Simulation summary

formula	space group	case	functional	refractive index at 589 nm including excitonic effects	expt.
RaSrBr4	R-3m, rhombohedral	+1% biaxial strain in the (0001) plane	HSE06+BSE	1.958	-
MgIn2HfO6	R3, rhombohedral	-	HSE06+BSE	2.135	-
SrCaO2	P4/mmm, tetragonal	at 6 GPa	HSE06+BSE	2.042	-
sphalerite (zinc monosulfide)	-	-3% uniaxial strain along [001]	HSE06+BSE	2.646	unstrained ZnS (sphalerite, F-43m): refractive index 2.37 (at 589 nm)
spinel magnesium gallium oxide	Fd-3m, cubic	-	HSE06+BSE	1.881	refractive index 1.88 (spinel, single crystal, at 600 nm, ellipsometry)
MgZnO2	Pmmn, orthorhombic	at 8 GPa	HSE06+BSE	1.931	-
SnHf2SiO8	Immm	-	HSE06+BSE	2.030	-
Li3BrI2	Imm2, orthorhombic	-	G0W0+BSE	1.895	-
Bi2ScO4F	C2/m, monoclinic	on the lattice of Bi2TlO4F	HSE06+BSE	2.503	-
gamma-trisilicon tetranitride	-	+3.6% shear strain between [001] and [110]	HSE06+BSE	2.333	unstrained Si3N4 (amorphous): refractive index 2.05
Na2Li2SSe	P4mm, tetragonal	-	HSE06+BSE	2.353	-
AlB5N6	R3, rhombohedral	-	HSE06+BSE	2.099	-
rutile TiO2	P42/mnm	+1.8% shear strain between [110] and [001]	HSE06+BSE	2.725	unstrained TiO2 (rutile, P42/mnm): refractive index 2.616 (at 589 nm, lower of two principal indices)
InGaS2	Pmn21	-2.4% uniaxial strain along [010], other dimensions held	HSE06+BSE	3.253	-
ScGaAl2N4	Pm, monoclinic	-1% biaxial strain in the (100) plane	HSE06+BSE	2.425	-
BaSr2O3	P-3m1, trigonal	-	HSE06+BSE	2.046	-
3C-aluminium nitride	-	-0.75% uniaxial strain along [111]	G0W0+BSE	2.195	unstrained AlN (phase not stated): refractive index 2.2 (single crystal, approximate, nearly constant over 400-600 nm)
Ba2Ac2O4IBr	Amm2, orthorhombic	-	HSE06+BSE	2.137	-
LiBaSH	P4/nmm	-	HSE06+BSE	2.423	-
LaLu3O6	R3	on the lattice of LaY3O6	HSE06+BSE	2.087	-
high-temperature hexagonal barium aluminum oxide	-	+3% uniaxial strain along [0001], other dimensions held	HSE06+BSE	1.790	unstrained BaAl2O4 (P63): refractive index 1.683 (at 589 nm)
CaMg2N2 (calcium magnesium nitride)	P-3m1, trigonal	-1.5% uniaxial strain along [0001]	HSE06+BSE	2.530	-
rhombohedral lanthanum gallium oxide	R-3c, rhombohedral	+3.6% uniaxial strain along [1-100]	HSE06+BSE	2.194	-
Sr2ScSbO6	I4/m	+1.6% biaxial strain in the (110) plane	HSE06+BSE	2.081	-